{"formula": "Nb2Mo3(110)", "sg": "I4/mmm", "case": "d_slab = 4.5 Å", "xc": "DFT-r2SCAN", "surface formation energy [J/m^2]": 2.76}
{"formula": "HfZr", "sg": "P-6m2", "case": "(11-20) surface, 4.8 Å film", "xc": "DFT-PBEsol", "surface formation energy [J/m^2]": 1.90}
{"formula": "Hf4NbC3N2(010)", "sg": "Imm2", "case": "d_slab = 9.0 Å", "xc": "DFT-r2SCAN", "surface formation energy [J/m^2]": 1.73}
{"formula": "cerussite (PbCO3)", "case": "(001) face, d_slab = 12.8 Å", "xc": "DFT-PBE", "surface formation energy [J/m^2]": 0.25}
{"formula": "CuSe2", "sg": "Pa-3", "case": "(110) surface, 8.7 Å film", "xc": "DFT-PBE", "surface formation energy [J/m^2]": 0.30}
{"formula": "ordered Sn0.5Ge0.5O2(001)", "sg": "P2_1/c", "case": "d_slab = 10.2 Å", "xc": "DFT-PBEsol", "surface formation energy [J/m^2]": 1.51}
{"formula": "Cs2CuNbSe4(100)", "sg": "Fddd", "case": "d_slab = 5.7 Å", "xc": "DFT-PBE", "remark": "doubtful: it includes the strain energy of another functional's geometry", "surface formation energy [J/m^2]": 0.72}
{"formula": "ZrTa2C3(10-10)", "sg": "P-3m1", "case": "d_slab = 5.6 Å", "xc": "DFT-PBE", "surface formation energy [J/m^2]": 3.59}
{"formula": "ordered Ge0.5Si0.5O2(001)", "sg": "P2_1", "case": "d_slab = 21.1 Å", "xc": "PBE+D3", "remark": "doubtful: it includes the strain energy of another functional's geometry", "surface formation energy [J/m^2]": 1.53}
{"formula": "Na2CuO2(010)", "sg": "Immm", "case": "d_slab = 4.5 Å", "xc": "PET-OMat-S (machine-learned potential)", "surface formation energy [J/m^2]": 0.51}
{"formula": "Mn3Ir(10-10)", "sg": "P6_3/mmc", "case": "d_slab = 13.3 Å", "xc": "revPBE", "remark": "doubtful: it includes the strain energy of another functional's geometry", "surface formation energy [J/m^2]": 2.52}
{"formula": "D022 VPt3(100)", "sg": "I4/mmm", "case": "d_slab = 5.8 Å", "xc": "DFT-PBEsol", "surface formation energy [J/m^2]": 2.65}
{"formula": "TiPdSi2(010)", "sg": "P2_1/m", "case": "d_slab = 7.0 Å", "xc": "PW91", "remark": "doubtful: it includes the strain energy of another functional's geometry", "surface formation energy [J/m^2]": 1.37}
{"formula": "Mg2Zn4S3Te3(010)", "sg": "Cm", "case": "d_slab = 12.4 Å", "xc": "PBEsol+D3(BJ)", "remark": "doubtful: it includes the strain energy of another functional's geometry", "surface formation energy [J/m^2]": 0.48}
{"formula": "fcc Ni(001)", "case": "d_slab = 8.7 Å", "xc": "DFT-PBEsol", "surface formation energy [J/m^2]": 2.63, "experiment": "Ni (Fm-3m): mean surface energy = 1.73 J/m²"}
{"formula": "Mg4PdZn", "sg": "C2/m", "case": "(100) surface, 5.0 Å film", "xc": "DFT-PBE", "surface formation energy [J/m^2]": 0.71}
{"formula": "TiMoNH(11-20)", "sg": "R3m", "case": "d_slab = 8.9 Å", "xc": "DFT (LDA)", "remark": "doubtful: it includes the strain energy of another functional's geometry", "surface formation energy [J/m^2]": 2.89}
{"formula": "In2Al5(100)", "sg": "C2/m", "case": "d_slab = 13.4 Å", "xc": "PET-OMat-S (machine-learned potential)", "surface formation energy [J/m^2]": 0.72}
{"formula": "ScInN2", "sg": "P3m1", "case": "(11-20) surface, 5.3 Å film", "xc": "DFT-PBEsol", "surface formation energy [J/m^2]": 1.59}
{"formula": "InGaAlSb3(100)", "sg": "Imm2", "case": "d_slab = 11.1 Å", "xc": "PBEsol+D3", "remark": "doubtful: it includes the strain energy of another functional's geometry", "surface formation energy [J/m^2]": 0.69}
{"formula": "ordered W0.5Mo0.5Si2(100)", "sg": "C2/m", "case": "d_slab = 11.8 Å", "xc": "DFT-PBEsol", "remark": "doubtful: it includes the strain energy of another functional's geometry", "surface formation energy [J/m^2]": 2.70}
{"formula": "HfSiC2(11-20)", "sg": "R3m", "case": "d_slab = 9.8 Å", "xc": "DFT-r2SCAN", "surface formation energy [J/m^2]": 1.52}
{"formula": "Mn2SiGe", "sg": "P21", "case": "(100) surface, 13.7 Å film", "xc": "DFT-PBEsol", "surface formation energy [J/m^2]": 1.90}
{"formula": "K2NiF4-type K2MnF4(001)", "case": "d_slab = 6.6 Å", "xc": "DFT (LDA)", "remark": "doubtful: it includes the strain energy of another functional's geometry", "surface formation energy [J/m^2]": 0.33}